- ordered Mg$_{0.5}$Zn$_{0.5}$O in P4/mmm, #123: r2SCAN+rVV10 net magnetic moment μ 0.00 μB per atom